Simulation summary

crystal & symmetry & case & functional & remark & result \\
\hline
barium triselenide (BaSe3) & P-421m, tetragonal & point defect Cl_Se, crystallographic site 4e, x/a = 0.19, y/b = 0.69, z/c = 0.48 & r2SCAN+rVV10 with HSE06 band edges & - & unpaired electrons (charge +1) 0.00; unpaired electrons (charge 0) 1; unpaired electrons (charge -1) 0.00 \\
BaAs2O6 & C2/c, monoclinic & point defect K_Ba, in the growth environment that most promotes this defect & r2SCAN with HSE06 band edges & further charges may be stable & formation energy with Fermi level at valence band top (charge 0) 1.46 eV; formation energy with Fermi level at valence band top (charge -1) 2.85 eV \\
Zn3Ni2Ca4 & C2/m, monoclinic & (010) surface, outermost layer Zn3Ni2Ca4, subsurface Zn3Ni2Ca4 & r2SCAN & - & surface energy 0.97 J/m² \\
MgCu2SiTeSe3 & Cm, monoclinic & point defect F_Se, 2a position with (x, y, z) = (0.89, 0, 0.74) & HSE06 & - & transition level above valence band (+1/-1) 1.14 eV; transition level below conduction band (+1/-1) 0.64 eV \\
half-Heusler TiIrSb & F-43m & (100) surface, ending in TiSb over Ir, from the bulk band edges & r2SCAN & - & ionization potential 4.32 eV \\
InCd2AgS4 & I-42m, tetragonal & point defect Cd_In & r2SCAN+rVV10 with HSE06 band edges & - & unpaired electrons (charge 0) 1; unpaired electrons (charge -1) 0.00 \\
ordered Mg0.8Zn0.2Se & R3m, rhombohedral & (11-20) surface, outermost layer Mg4ZnSe5, subsurface Mg4ZnSe5, from the bulk band edges & HSE06 & - & ionization potential 6.61 eV \\
Rh5RuY6 & Cmmm, orthorhombic & (021) surface, outermost layer a half layer of Rh, subsurface Y, Rh, Y, Rh, Y and Ru & r2SCAN & - & outer atoms move out from slab middle (Rh) -0.52 Å \\
Ruddlesden-Popper ZrBa2O4 & I4/mmm, tetragonal & point defect Al_Zr & HSE06 & - & transition level above valence band (0/-1) 0.84 eV; transition level below conduction band (0/-1) 3.76 eV \\
Rb2WS4 & Pnma & (100) surface, ending in S over Rb, from the bulk band edges & r2SCAN+rVV10 & - & ionization potential 5.30 eV \\
ternary skutterudite Ge3Ir2S3 & - & point defect As_S, 18f site at (0.05, 0.6, 0.1), most favorable growth conditions for the defect & r2SCAN with HSE06 band edges & - & formation energy with Fermi level in mid gap -0.28 eV \\
Pd7MnP2 & I4/mmm, tetragonal & (103) surface, outermost layer a half layer of Pd, subsurface Pd and Pd & r2SCAN & - & work function 4.50 eV \\